Simulation summary

PBEsol (partly with r²SCAN force constants) + T-matrix and Boltzmann transport predicts that B at an interstitial site (B$_\text{i}$) in rutile germanium(IV) oxide (P4$_2$/mnm, No. 136) (defect charge +3, conc. 1E20 cm-3, temp. 300 K, relaxation-time approx., w/o free-carrier scattering) (remark: the same calculation in r2SCAN missed its lab check on dopants that give free carriers; the defect's scattering is probably a little low) has a frequency below which phonons contribute 50% of κ$_L$ of 3.3 THz and a cutoff phonon mean free path for 50% accumulation of κ$_{lat}$ of 54 nm. HSE06 (partly with r²SCAN force constants) + T-matrix and Boltzmann transport predicts that a C atom occupying a N lattice site (C$_\text{N}$) in β-trisilicon tetranitride (2c (on the threefold axis) N site, charge +1, C relaxed off the site, no free-carrier scattering, 1e20 defects/cm³, 300 K, relaxation-time approximation) (remark: the same calculation in r2SCAN missed its lab check on dopants that give free carriers; the defect's scattering is probably a little low; this method makes the pure crystal's conductivity far too high) has a frequency below which phonons contribute 50% of κ$_L$ of 4.0 THz and a cutoff phonon mean free path for 50% accumulation of κ$_{lat}$ of 370 nm. HSE06 (partly with r²SCAN force constants) + T-matrix and Boltzmann transport gives Cu on B's site in BN (F-43m) (charge -1, 1 unpaired electron, no free-carrier scattering, 1e20 defects/cm³, 300 K, relaxation-time approximation) (remark: the same calculation in r2SCAN missed its lab check on dopants that give free carriers; the defect's scattering is probably a little low; leaves out scattering by the defect's spin or reorientation; rough, as its electronic state depends on the k-points; the force constants are rough) a frequency below which phonons contribute 50% of κ$_L$ of 9.9 THz and a cutoff phonon mean free path for 50% accumulation of κ$_{lat}$ of 63 nm. HSE06 (partly with r²SCAN force constants) + T-matrix and Boltzmann transport predicts that a Ce atom occupying an In lattice site (Ce$_\text{In}$) in IGZO (R3m, No. 160) (ordered host, 1×10²⁰ defects per cm³ in charge state +1, at 300 K, within the RTA, excluding free-carrier scattering) (remark: the same calculation in r2SCAN missed its lab check on dopants that give free carriers; the defect's scattering is probably a little low; the real, disordered material conducts heat much less well) has a frequency below which phonons contribute 50% of κ$_L$ of 1.7 THz and a cutoff phonon mean free path for 50% accumulation of κ$_{lat}$ of 170 nm. r²SCAN + T-matrix and Boltzmann transport predicts that Ga on Sn's site in rutile SnO2 (P42/mnm) (charge +1, no free-carrier scattering, 1e20 defects/cm³, 300 K, relaxation-time approximation) (remark: this method missed its lab check on dopants that give free carriers; the defect's scattering is probably a little low) has a frequency below which phonons contribute 50% of κ$_L$ of 2.5 THz and a cutoff phonon mean free path for 50% accumulation of κ$_{lat}$ of 59 nm. r²SCAN + T-matrix and Boltzmann transport predicts that a C atom occupying a Be lattice site (C$_\text{Be}$) in alpha-beryllium monoxide (BTE-RTA, T = 300 K, n$_{def}$ = 1 × 10^20 cm^-3, charge q = -2, C relaxed into a vacancy–C_i-like complex, phonon–electron scattering omitted) (remark: this method missed its lab check on dopants that give free carriers; the defect's scattering is probably a little low) has a frequency below which phonons contribute 50% of κ$_L$ of 7.6 THz and a cutoff phonon mean free path for 50% accumulation of κ$_{lat}$ of 31 nm. HSE06 (partly with r²SCAN force constants) + T-matrix and Boltzmann transport gives interstitial P in MgO (Fm-3m) (charge -1, no free-carrier scattering, 1e20 defects/cm³, 300 K, relaxation-time approximation) (remark: the same calculation in r2SCAN missed its lab check on dopants that give free carriers; the defect's scattering is probably a little low) a frequency below which phonons contribute 50% of κ$_L$ of 5.7 THz and a cutoff phonon mean free path for 50% accumulation of κ$_{lat}$ of 25 nm. HSE06 (partly with r²SCAN force constants) + T-matrix and Boltzmann transport predicts that C at an interstitial site (C$_\text{i}$) in cubic indium monophosphide (F-43m, No. 216) (neutral defect with 2 unpaired electrons, concentration 1 × 10²⁰ cm⁻³, T = 300 K, RTA) (remark: the same calculation in r2SCAN missed its lab check; leaves out scattering by the defect's spin or reorientation; rough, as an atom is too loosely held to be harmonic) has a frequency below which phonons contribute 50% of κ$_L$ of 1.2 THz and a cutoff phonon mean free path for 50% accumulation of κ$_{lat}$ of 250 nm. PBEsol (partly with r²SCAN force constants) + T-matrix and Boltzmann transport gives Co on In's site in zinc-blende InAs (F-43m) (charge -1, 3 unpaired electrons, no free-carrier scattering, 1e20 defects/cm³, 300 K, relaxation-time approximation) (remark: the same calculation in r2SCAN missed its lab check on dopants that give free carriers; the defect's scattering is probably a little low; leaves out scattering by the defect's spin or reorientation; the host's gap nearly or wholly closes in this functional) a frequency below which phonons contribute 50% of κ$_L$ of 0.93 THz and a cutoff phonon mean free path for 50% accumulation of κ$_{lat}$ of 350 nm. HSE06 (partly with r²SCAN force constants) + T-matrix and Boltzmann transport predicts that an Al atom occupying a C lattice site (Al$_\text{C}$) in 4H-carborundum (P6$_3$mc, No. 186) (4H host, Al at a hexagonal C site (off-site relaxed, interstitial + vacancy-like), charge +3, 2 unpaired electrons, without free-carrier scattering, 1e20 defects per cm³, 300 K, RTA) (remark: the same calculation in r2SCAN missed its lab check on dopants that give free carriers; the defect's scattering is probably a little low; leaves out scattering by the defect's spin or reorientation; from a small supercell, whose images affect the defect strongly) has a frequency below which phonons contribute 50% of κ$_L$ of 2.4 THz and a cutoff phonon mean free path for 50% accumulation of κ$_{lat}$ of 2100 nm. HSE06 (partly with r²SCAN force constants) + T-matrix and Boltzmann transport predicts that a Sr atom occupying a Si lattice site (Sr$_\text{Si}$) in zinc-blende GeSi (F-43m, No. 216) (host modeled as ordered, neutral charge state, relaxed off-site geometry similar to Sr_i + neighboring vacancy, 1E20 defects/cc, temperature 300 K, relaxation-time approx.) (remark: the same calculation in r2SCAN missed its lab check; rough, as its electronic state depends on the k-points; the real, disordered material conducts heat much less well; rough, as an atom is too loosely held to be harmonic) has a frequency below which phonons contribute 50% of κ$_L$ of 1.4 THz and a cutoff phonon mean free path for 50% accumulation of κ$_{lat}$ of 280 nm. HSE06 (partly with r²SCAN force constants) + T-matrix and Boltzmann transport predicts that a Cr atom occupying a Ga lattice site (Cr$_\text{Ga}$) in zinc-blende gallium monoarsenide (F-43m, No. 216) (neutral defect with 3 unpaired electrons, concentration 1 × 10²⁰ cm⁻³, T = 300 K, RTA) (remark: the same calculation in r2SCAN missed its lab check; leaves out scattering by the defect's spin or reorientation; rough, as its electronic state depends on the k-points; rough, as an atom is too loosely held to be harmonic) has a frequency below which phonons contribute 50% of κ$_L$ of 2.8 THz and a cutoff phonon mean free path for 50% accumulation of κ$_{lat}$ of 37 nm. HSE06 (partly with r²SCAN force constants) + T-matrix and Boltzmann transport gives As at an interstitial site (As$_\text{i}$) in β-gallium sesquioxide (C2/m, No. 12) (defect charge +5, conc. 1E20 cm-3, temp. 300 K, relaxation-time approx., w/o free-carrier scattering) (remark: the same calculation in r2SCAN missed its lab check on dopants that give free carriers; the defect's scattering is probably a little low) a frequency below which phonons contribute 50% of κ$_L$ of 1.6 THz and a cutoff phonon mean free path for 50% accumulation of κ$_{lat}$ of 110 nm. HSE06 (partly with r²SCAN force constants) + T-matrix and Boltzmann transport gives Fe at an interstitial site (Fe$_\text{i}$) in alpha-aluminum(III) oxide (R-3c, No. 167) (net charge +3, 1 unpaired e⁻, 1E20 defects/cc, temperature 300 K, relaxation-time approx., free-carrier scattering omitted) (remark: the same calculation in r2SCAN missed its lab check on dopants that give free carriers; the defect's scattering is probably a little low; leaves out scattering by the defect's spin or reorientation) a frequency below which phonons contribute 50% of κ$_L$ of 3.9 THz and a cutoff phonon mean free path for 50% accumulation of κ$_{lat}$ of 63 nm. HSE06 (partly with r²SCAN force constants) + T-matrix and Boltzmann transport gives substitutional Ni (Ni$_\text{Si}$) in diamond cubic elemental silicon (Fd-3m, No. 227) (net charge -1, 1 unpaired e⁻, 1E20 defects/cc, temperature 300 K, relaxation-time approx., free-carrier scattering omitted) (remark: the same calculation in r2SCAN missed its lab check on dopants that give free carriers; leaves out scattering by the defect's spin or reorientation; rough, as its electronic state depends on the k-points) a frequency below which phonons contribute 50% of κ$_L$ of 4.6 THz and a cutoff phonon mean free path for 50% accumulation of κ$_{lat}$ of 41 nm. r²SCAN + T-matrix and Boltzmann transport gives an As atom occupying an Al lattice site (As$_\text{Al}$) in 2H-aluminium nitride (net charge -1, 1 unpaired e⁻, 1E20 defects/cc, temperature 300 K, relaxation-time approx., free-carrier scattering omitted) (remark: this method missed its lab check on dopants that give free carriers; the defect's scattering is probably a little low; leaves out scattering by the defect's spin or reorientation) a frequency below which phonons contribute 50% of κ$_L$ of 4.1 THz and a cutoff phonon mean free path for 50% accumulation of κ$_{lat}$ of 67 nm.